Within DFT (PBEsol), the rhenium–vacancy pair (V_Ni–Re_Ni) in Ni (at the lowest point of the migration energy curve) is found to have a local moment on the solute of -0.1 μB and a change in the total moment from the defect of -4.8 μB.